{"formula": "tetragonal Ca2MgAuN", "sg": "P4/mmm, tetragonal", "xc": "r²SCAN", "states at Fermi level with spin-orbit coupling [per eV per atom]": 0.34}
{"formula": "orthorhombic Ni3Ir", "sg": "Pmmn, orthorhombic", "xc": "r²SCAN", "states at Fermi level with spin-orbit coupling [per eV per atom]": 1.12, "cohesive energy with spin-orbit coupling [eV/atom]": 5.00}
{"formula": "tetragonal YZrAu4Zn2", "sg": "P4/mmm, tetragonal", "xc": "r²SCAN", "states at Fermi level with spin-orbit coupling [per eV per atom]": 0.47}
{"formula": "BaMgPt2In", "sg": "I-4m2", "xc": "r²SCAN", "states at Fermi level with spin-orbit coupling [per eV per atom]": 0.46}
{"formula": "Mg2IrZn", "sg": "Pmmn", "xc": "r²SCAN", "states at Fermi level with spin-orbit coupling [per eV per atom]": 0.37, "cohesive energy with spin-orbit coupling [eV/atom]": 3.14}
{"formula": "tetragonal Pd5AuZn4", "sg": "P4/mmm, tetragonal", "xc": "r²SCAN", "states at Fermi level with spin-orbit coupling [per eV per atom]": 0.23}
{"formula": "monoclinic CuAu6Ga2", "sg": "C2/m, monoclinic", "xc": "r²SCAN", "states at Fermi level with spin-orbit coupling [per eV per atom]": 0.29}
{"formula": "orthorhombic HfZrGa2", "sg": "Amm2, orthorhombic", "xc": "r²SCAN", "states at Fermi level with spin-orbit coupling [per eV per atom]": 0.50}
{"formula": "BaAu4Sn", "sg": "Cmcm", "xc": "r²SCAN", "states at Fermi level with spin-orbit coupling [per eV per atom]": 0.21}
{"formula": "monoclinic Ba5Au2N2", "sg": "C2/m, monoclinic", "xc": "r2SCAN+rVV10", "states at Fermi level with spin-orbit coupling [per eV per atom]": 0.29}
{"formula": "NpAm2O6", "sg": "P-3m1", "xc": "r²SCAN", "states at Fermi level with spin-orbit coupling [per eV per atom]": 0.76}
{"formula": "rhombohedral HfNb2Be9", "sg": "R-3m, rhombohedral", "xc": "r²SCAN", "states at Fermi level with spin-orbit coupling [per eV per atom]": 0.32, "cohesive energy with spin-orbit coupling [eV/atom]": 4.67}